formula	space group	case	functional	off-center displacement of Ir [Å]
ZnInGaO4	R3m	Ir on Zn's site, ordered model, charge +3	r2SCAN	0.17